Compound; Space group; Case; Functional; Result
Br5CdClRbY; P1; -1% [001] uniaxial strain; PBEsol; "lowest q = 0 optical phonon frequency ν_opt (minus sign if imaginary) 28.60 cm^-1; average ε∞ 3.133; isotropically averaged refractive index n(λ → ∞) 1.770"
zirconium nitride Zr2N; I4_1/amd; +4.5% biaxial strain in (001), no Poisson relaxation; PET-OMat-S (machine-learned potential); lowest q = 0 optical phonon frequency ν_opt (minus sign if imaginary) 141.8 cm^-1